Simulation summary

When the F(O)–F(O) pair in θ-Al2O3 (charge -1, spin 1/2, on the O site with 3 Al at a mean 1.83 Å and the O site with 3 Al at a mean 1.79 Å, about C1 symmetry, nucleus: Al with 2 O at 1.83 to 1.87 Å, 1 F at 1.98 Å and 1 Al at 2.46 Å, with the most spin) is calculated with hybrid DFT (HSE06) (remark: the isotropic part lacks core polarization), the isotropic ²⁷Al hyperfine coupling a is 30.8 MHz and the axial ²⁷Al hyperfine coupling b (A∥ = a + 2b) is 32.6 MHz.

When the B(Al)–Y(Al) pair in AlN (charge +1, spin 1/2, about Cs symmetry, nucleus: Al with 4 N at 1.87 to 1.89 Å, 4.61 Å from the atom with the most spin, mean of 2 alike) is calculated with hybrid DFT (HSE06) (remark: the isotropic part lacks core polarization), the isotropic ²⁷Al hyperfine coupling a is 3.30 MHz and the axial ²⁷Al hyperfine coupling b (A∥ = a + 2b) is 1.17 MHz.